We ran N12 on the (1 0 0) La2RhAl4Ge2 surface (#139) (8.5 Å thick film) (remark: doubtful: it includes the strain energy of another functional's geometry) and found that its surface energy is 1.3 J/m^2.